Computed values

Within HSE06 on r²SCAN+rVV10 geometries, brookite TiO2 with 2 Al for Ti and 2 Ta for Ti in 8 formula units (relaxed to zero stress, lowest-energy configuration sampled) (remark: the same calculation in r2SCAN+rVV10 missed its lab check; these methods wrongly put other TiO2 phases below rutile; the brookite cell's phonons weren't tested) is found to have a ΔE_tot w.r.t. the rutile-type phase of -41.1 meV per formula unit. Within LAK, MnP-type RhSb (structure optimized with r2SCAN, axes chosen so that c > a > b) is found to have an areal ballistic conductance for transport normal to the (001) plane of 0.354 ×10¹⁵ S/m², an areal ballistic conductance for transport normal to the (100) plane of 0.340 ×10¹⁵ S/m², an areal ballistic conductance for transport normal to the (010) plane of 0.371 ×10¹⁵ S/m², an areal ballistic conductance for transport normal to the (110) plane of 0.373 ×10¹⁵ S/m², an areal ballistic conductance for transport normal to the (101) plane of 0.368 ×10¹⁵ S/m² and an areal ballistic conductance for transport normal to the (011) plane of 0.378 ×10¹⁵ S/m². An In atom (bonded to 6 O; to 5 O without the defect; 3.02 Å from the defect) at an O vacancy (charge +2; the missing O was bonded to 3 In; nearest metals In at 2.2 Å, In at 2.9 Å, In at 3.0 Å, Zn at 3.1 Å and Ga at 3.6 Å) in amorphous In-Ga-Zn-O (In:Ga:Zn = 2:1:2) was studied in LAK on r²SCAN geometries (remark: such values missed their lab check, which had only other elements; a learned potential made the glass), where its ¹¹⁵In C_Q equals -306 MHz. gaseous RhCl2 (name: rhodium dichloride) was studied in ωB97M-V//ωB97X-D3(BJ) (remark: the doublet is spin-contaminated, so the true gap may differ much), where its electronic energy of the doublet relative to the quartet equals 0.45 eV. Within rev-vdW-DF2, NH adsorbed on Si-terminated TiSi2(111) (Strukturbericht C54) is found to have a minimum bond length from adsorbed-species nitrogen to surface silicon of 1.78 Å, a minimum bond length from adsorbed-species nitrogen to surface titanium of 2.17 Å and an intra-adsorbate N–H bond length of 1.02 Å. Within rev-vdW-DF2, atomic N adsorbed on Si/Ti-terminated Ti5Si3(0001) (remark: the program warned about an electronic state) is found to have a ΔΦ upon adsorption (1 adsorbate per 1.44 nm²) of 0.05 eV and a harmonic ν_max of the adsorbate of 471 cm⁻¹. Pt(C) in 4H-SiC (4H phase, carbon k position, q = +2, orientation-averaged, no scattering by free electrons or holes) was studied in r²SCAN + T-matrix and Boltzmann transport (remark: this method missed its lab check on dopants that give free carriers; the defect's scattering is probably a little low; rough, as it's largely extrapolated to long waves), where its phonon heat conductivity for 1 × 10²¹ defects per cubic centimeter at 300 K equals 28.8 W/(m K). An O atom (bonded to 3 Ga; 3.95 Å from the defect) (the lower in coupling of 2 such) at an O vacancy holding one H (charge +1; as H on metal; the missing O was bonded to 4 Ga; nearest metals Ga at 1.8 Å, Ga at 2.1 Å, Ga at 2.2 Å, Ga at 2.3 Å and Ga at 3.4 Å) in amorphous Ga2O3 was studied in HSE06 on r²SCAN geometries (remark: such values missed their lab check; a learned potential made the glass), where its ¹⁷O quadrupole coupling constant (C_Q) equals 6.16 MHz. Within r²SCAN+rVV10, an O vacancy in the near-interface region of crystalline monoclinic HfO2(001) on amorphous SiO2 (0.6 Å into the amorphous SiO2 from interface 1, total charge 0, reaction: the O vacancy + H2 → 2 H on its cations) (remark: one path at one site in one model; not checked against measurements) is found to have an initial-state energy relative to the isolated neutral site and gas-phase H2 of 1.60 eV and an energy of the final state with respect to the neutral site plus free H2 of 0.13 eV. Within r²SCAN, cleavage through a sheet of Si on Pt sites in the (111) plane of Pt (Fm-3m) (3.72 Si per nm² or 1 per 4 primitive cells of the plane, neutral cell, cut between atomic planes 2.27 Å apart) (remark: a lower, probably false magnetic state was set aside) is found to have a rigid-body separation energy E_sep at a crack opening of 0.25 Å of 0.373 J m⁻², a rigid-body separation energy E_sep at a crack opening of 0.45 Å of 0.917 J m⁻², a rigid-body separation energy E_sep at a crack opening of 0.65 Å of 1.470 J m⁻², a rigid-body separation energy E_sep at a crack opening of 0.9 Å of 2.060 J m⁻², a rigid-body separation energy E_sep at a crack opening of 1.4 Å of 2.836 J m⁻² and a rigid-body separation energy E_sep at a crack opening of 2.2 Å of 3.349 J m⁻². CHCHCHCHCHCHCHCH adsorbed on Cu(111) was studied in r²SCAN+rVV10//rev-vdW-DF2 (remark: the same calculation in rev-vdW-DF2 missed its lab check), where its formation energy relative to CH4(g) and H2(g) equals 10.34 eV. gaseous BMe2(SiMe3) was studied in PBE0-D3(BJ), where its central-atom-to-ligand B-C distance equals 1.563 Å, its central-atom-to-ligand B-Si distance equals 2.033 Å, its partial charge on the central B from IAO population analysis equals 0.12 e and its atoms-in-molecules (AIM) charge of the central B atom equals 0.78 e.